Nb2Tl5S4Br9 in Immm, orthorhombic; r2SCAN and r2SCAN+rVV10 (remark: has imaginary modes); ε_∞ 5.19; refractive index 2.28; birefringence 0.158; reflectivity below the band gap 0.152; electronic contribution to the polarizability 79.7 Å³ per formula unit; maximum polar-mode LO frequency ω_LO 579 cm⁻¹
trisilver phosphate (Ag3PO4) in Pmn21, orthorhombic, electron carriers; HSE06 with spin–orbit coupling; thermopower S with 1e+18 carriers/cm³ at room temperature -386 uV/K; thermopower S with 1e+19 carriers/cm³ at room temperature -197 uV/K; thermopower S with 1e+20 carriers/cm³ at room temperature -60 uV/K
dibarium silicide (Ba2Si) in Pnma, orthorhombic, holes; r2SCAN with spin–orbit coupling (remark: The undoped crystal's own electrons and holes change the coefficient by 10 μV/K or more up to 10¹⁸ per cm³ at 300 K, up to 10¹⁹ at 600 K and up to 10²⁰ at 900 K, and the second set's often at heavier doping and lower temperature too. Those values, of which some even have their sign reversed, hang on the gap, and on giving electrons and holes the same relaxation time. r2SCAN usually makes a gap too narrow. HSE06 gives these bands a gap of 0.32 eV); thermopower S with 1e+18 carriers/cm³ at room temperature 290 uV/K; thermopower S with 1e+19 carriers/cm³ at room temperature 233 uV/K; thermopower S with 1e+20 carriers/cm³ at room temperature 87 uV/K; thermopower S with 1e+21 carriers/cm³ at room temperature 57 uV/K
HfCu2Te2Se in C2/m, monoclinic, 600 K; DFT (r2SCAN); κ_L 1.2 W/(m K); lattice thermal conductivity κ_l in the absence of isotopic disorder 1.2 W/(m K); lattice thermal conductivity at a grain size of 100 nm 0.89 W/(m K); lattice contribution to the thermal diffusivity 0.71 mm²/s; heat capacity at constant volume (C_v) 1.72 MJ/(m³ K); mode-heat-capacity-weighted average anharmonic linewidth as a percentage of frequency 5.6